DFT results

Compound  Space group  Functional  Result  expt.
Mo₂RuCo  P4/mmm  PBEsol  ρ_calc 10.87 g/cm^3; mean nearest-neighbor separation 2.626 Å; unit-cell parameter a 2.685 Å; unit-cell parameter c 7.460 Å; average nearest-neighbor distance at the 14-coordinate Mo site 2.815 Å  -
B2 TiRh  -  PBE  ρ_calc 8.329 g/cm^3; mean nearest-neighbor separation 2.693 Å; unit-cell parameter a 3.109 Å; average nearest-neighbor distance at the 8-coordinate Rh site 2.693 Å  a = 3.126 Å (CsCl type, 1273 K, X-ray diffraction); TiRh (phase not stated): density 8.31 g/cm³
HfZrGe₂  P4/mmm  PBE  ρ_calc 8.485 g/cm^3; mean nearest-neighbor separation 2.728 Å; unit-cell parameter a 3.858 Å; unit-cell parameter c 5.455 Å; average nearest-neighbor distance at the 6-coordinate Ge site 2.728 Å  -
La4Zr3O12  R-3  PBE  ρ_calc 6.352 g/cm^3; mean nearest-neighbor separation 2.158 Å; unit-cell parameter a 5.858 Å; unit-cell parameter c 26.95 Å; average nearest-neighbor distance at the 6-coordinate Zr site 2.120 Å  -